First-principles data

AlN:Y (33.3 cat%), layered hexagonal structure with the layers fixed flat, stress-free, Al32Y16N48 SQS supercell, one configuration
functional: r2SCAN+rVV10
remark: not checked against measurements
a: 3.520 Å
c lattice parameter: 4.554 Å

cubic cobalt silicide (CoSi2) (Fm-3m), fluorite-type structure, under a constant hydrostatic tension of 2 GPa
functional: DFT (r2SCAN)
lattice constant a: 5.331 Å
expt.: CoSi2 (fluorite, Fm-3m) at ambient pressure: a = 5.36 Å (298 K)

polar orthorhombic Hf0.5Zr0.5O2 (space group 29) with cation-site Mn at 3.12% and compensating O vacancies on 1.56% of the O sublattice, stress-free, Zr16Hf15MnO63 SQS supercell, one configuration
functional: hybrid DFT (HSE06)
remark: not checked against measurements
a: 5.252 Å
b-axis lattice parameter: 5.045 Å
c lattice parameter: 5.085 Å

Pca2₁ ZrO2 with La on 6.25% and Nb on 6.25% of the cation sites, stress-free, Zr28La2Nb2O64 SQS supercell, one configuration
functional: r2SCAN+rVV10
remark: not checked against measurements
a: 5.293 Å
b-axis lattice parameter: 5.097 Å
c lattice parameter: 5.116 Å

layered hexagonal (held flat) GaN with Y on 41.7% of the cation sites, stress-free, one quasi-random Ga28Y20N48 cell
functional: DFT (PBEsol)
remark: not checked against measurements
a: 3.620 Å
c lattice parameter: 4.763 Å

180° domain wall on the (100) plane in tetragonal PbTi0.500Hf0.500O3, one random 180-site configuration
functional: r2SCAN+rVV10
single-domain lattice parameter a: 4.002 Å
lattice parameter c of a single domain: 4.157 Å

wurtzite AlN:Be (18.8% of cation sites) with compensating N vacancies (6.25% of N sites), stress-free, Al39Be9N45 SQS supercell, one configuration
functional: DFT (LDA)
remark: not checked against measurements
a: 3.069 Å
c lattice parameter: 4.875 Å

w-AlN:Gd with Gd at 16.7% of cation sites, (0001) film, -3% biaxial strain, one Al40Gd8N48 SQS
functional: DFT (r2SCAN)
remark: not checked against measurements
a: 3.135 Å
c lattice parameter: 5.227 Å

zinc blende AlN with Ca on 33.3% of the cation sites and V on 16.7% of the cation sites, stress-free, one quasi-random Al24Ca16V8N48 cell
functional: DFT (r2SCAN)
remark: not checked against measurements
a: 4.664 Å

Ca and Si co-doped wurtzite AlN (8.33% and 8.33% of cation sites, respectively), (0001) film, -1% biaxial strain, one Al40Ca4Si4N48 SQS
functional: r2SCAN+rVV10
remark: not checked against measurements
a: 3.109 Å
c lattice parameter: 5.067 Å

wurtzite GaN with Y on 25% of the cation sites, stress-free, one quasi-random Ga36Y12N48 cell
functional: r2SCAN+rVV10
remark: not checked against measurements
a: 3.341 Å
c lattice parameter: 5.268 Å

rutile TiO2, (100) film at -3% biaxial strain, space group Pnnm, the ideal rutile cell's axes
functional: r2SCAN+rVV10
remark: not checked against measurements
lattice constant a: 4.750 Å
unit cell parameter b: 4.446 Å
unit cell parameter c: 2.862 Å
volume per formula unit: 30.22 Å^3

orthorhombic zirconium cobalt phosphide (ZrCoP) (Pnma), c > a > b
functional: DFT (r2SCAN)
lattice constant a: 6.317 Å
unit-cell parameter b: 3.685 Å
unit-cell parameter c: 7.107 Å

Al-doped polar orthorhombic (Pca2_1) ZrO2 with Al on 6.25% of cation sites, compensating vacancies on 1.56% and uncompensated vacancies on 3.12% of the O sites, stress-free, Zr30Al2O61 SQS supercell, one configuration
functional: DFT (LDA)
remark: not checked against measurements
a: 5.181 Å
b-axis lattice parameter: 4.991 Å
c lattice parameter: 4.994 Å

B and Lu co-doped wurtzite AlN (8.33% and 8.33% of cation sites, respectively), stress-free, Al40B4Lu4N48 SQS supercell, one configuration
functional: r2SCAN+rVV10
remark: not checked against measurements
a: 3.120 Å
c lattice parameter: 4.946 Å

Hf-substituted perovskite BaTiO3 (3 Hf on Ti sites per 8 formula units), SG Cm, 1 SQS, stress = 0, pseudocubic a ≤ b ≤ c
functional: r2SCAN+rVV10
remark: not checked against measurements
lattice constant a: 4.040 Å
unit cell parameter b: 4.089 Å
unit cell parameter c: 4.089 Å
volume per formula unit: 67.54 Å^3
mean interoctahedral B–X–B bond angle: 174.3 degrees
maximum deviation from 90° of the angles between lattice vectors: 0.2 degrees

Mg and Ta co-doped wurtzite AlN (25% and 12.5% of cation sites, respectively), (0001) film, -3% biaxial strain, one Al30Mg12Ta6N48 SQS
functional: DFT (PBEsol)
remark: not checked against measurements
a: 3.130 Å
c lattice parameter: 5.192 Å

superlattice of alternating rutile TiO2 and GeO2 layers in the (001) orientation, space group C2/m, 5 cation layers alternating with 1, stress-free, rutile prototype axes with b ≥ a
functional: r2SCAN+rVV10
remark: not checked against measurements
lattice constant a: 4.556 Å
unit cell parameter b: 4.556 Å
unit cell parameter c: 2.942 Å
volume per formula unit: 30.54 Å^3
maximum deviation from 90° of the angles between lattice vectors: 0.2 degrees

Ca and Ti co-doped wurtzite Al0.67Sc0.33N (4.17% and 4.17% of cation sites, respectively), stress-free, Al28Sc16Ti2Ca2N48 SQS supercell, one configuration
functional: r2SCAN+rVV10
remark: not checked against measurements
a: 3.303 Å
c lattice parameter: 5.005 Å

wurtzite Al0.67Sc0.33N with Mg on 2.08% of the cation sites and Ti on 2.08% of the cation sites, stress-free, one quasi-random Al30Sc16TiMgN48 cell
functional: r2SCAN+rVV10
remark: not checked against measurements
a: 3.274 Å
c lattice parameter: 4.987 Å

Li and Si co-doped wurtzite GaN (2.08% and 4.17% of cation sites, respectively), stress-free, Ga45Si2LiN48 SQS supercell, one configuration
functional: DFT (LDA)
remark: not checked against measurements
a: 3.144 Å
c lattice parameter: 5.123 Å

halite-structured GaN with a cation-site Be occupancy of 8.33% and an anion-site O occupancy of 8.33%, stress-free, Ga44Be4N44O4 SQS supercell, one configuration
functional: DFT (r2SCAN)
remark: not checked against measurements
a: 4.212 Å

polar orthorhombic (Pca21) Hf0.5Zr0.5O2 with Y on 6.25% of the cation sites and compensating vacancies on 1.56% of the O sites, (111) film at -2% biaxial strain, one quasi-random Hf15Zr15Y2O63 cell
functional: r2SCAN+rVV10
remark: not checked against measurements
a: 5.210 Å
b-axis lattice parameter: 5.024 Å
c lattice parameter: 5.070 Å

Pca2₁ Hf0.5Zr0.5O2 with 6.25% Te on the cation sites, stress-free, Hf15Zr15Te2O64 SQS supercell, one configuration
functional: DFT (r2SCAN)
remark: not checked against measurements
a: 5.292 Å
b-axis lattice parameter: 5.067 Å
c lattice parameter: 5.089 Å